DFT results

According to B2GP-PLYP-D3(BJ)//ωB97X-D3(BJ), gaseous TaCl2⁻ (triplet, anion of: tantalum dichloride) (remark: the singlet is spin-contaminated, so the true gap is probably about twice this; a ground state's spin is unsure) has an electronic energy of the singlet relative to the triplet of 0.21 eV.